Calculated properties

formula; space group; system; functional; remark; result
AgSc2AlO5; P3m1; -; AK13; doubtful; "mean electronic relative permittivity 4.399; long-wavelength refractive index (mean over directions) 2.097"
Fe3Pt4Si; I4/mmm, #139; -; DFT-PBEsol; -; computed band gap 0.0 eV
NiPt3Si8; Pm-3m, #221; +2.4% biaxial strain in the (110) plane; DFT-r2SCAN; -; volume 16 Å³/atom
Nb2MoO8; Cmm2, #35; -; DFT-HSE06; -; "lattice constant a 3.758 Å; lattice constant b 20.48 Å; lattice constant c 3.954 Å; density 4.471 g/cm³; mean distance to the nearest neighbour 1.826 Å; shortest distance from O to its first shell of neighbours 1.690 Å"